First-principles data

When an H atom (of a hydroxyl; nearest O at 0.986 and 1.85 Å; its O has Zn at 2.04 Å (which has 5 O), Ga at 2.17 Å (6 O), In at 2.32 Å (6 O)) at interstitial H (charge +1; as a hydroxyl; nearest metals Zn at 2.2 Å, In at 2.6 Å, Ga at 2.7 Å, In at 2.8 Å and Ga at 2.9 Å) in amorphous-phase InGaZnO4 is calculated with r²SCAN (remark: such values missed their lab check, which had only other elements; a learned potential made the glass), the ²H quadrupolar coupling constant (C_Q) is 0.229 MHz and the EFG asymmetry parameter η is 0.08.
We ran CCSD(T)//ωB97X-D3(BJ) on the gas-phase dissociation CH2NMe2 → NMe2 + CH2 (parent molecule: dimethylaminomethyl radical) (remark: not checked against measurements) and found that its bond cleavage energy at 0 K is 4.08 eV.